DFT results

WS2, freestanding sheet
functional: rev-vdW-DF2
electron affinity: 3.96 eV